Computed values

When ordered In$_{0.5}$Al$_{1.5}$O$_{3}$ in R3, no. 146 is calculated with PBE0@PBE, the calculated E$_{g}$ (direct) is 5.991 eV.

When ordered Ta$_{0.5}$Nb$_{0.5}$ in Cmmm, no. 65 is calculated with SevenNet-l3i5 (machine-learned potential), the Hill-averaged shear modulus G$_{H}$ is 13.97 GPa, the E$_{VRH}$ is 40.89 GPa, the ν$_{VRH}$ is 0.463, the speed of sound (longitudinal, polycrystalline) is 4.046 km s⁻¹, the aggregate shear-wave velocity V$_{S}$ is 1.061 km s⁻¹ and the elastic-constant Debye temperature T$_{D}$ is 136.8 K. In experiments on Ta0.5Nb0.5 (alloy, Im-3m), the Debye temperature is 261 K.

We ran AM05 on Fe$_{5}$B$_{2}$Si in I4/mcm, no. 140 (ε = +1.5% along [001], all other strain components zero) and found that its average DOS within approximately ±0.4 eV of the Fermi level is 0.884 states/eV per atom, its spin polarisation in the vicinity of the Fermi level is -42.25 % and its largest local magnetic moment (spin contribution) is 2.104 Bohr magnetons.

When InAlPSb in Pmm2, no. 25 (at 2 gigapascals) is calculated with rSCAN, the average DOS within approximately ±0.2 eV of the Fermi level is 0.339 states/eV per atom.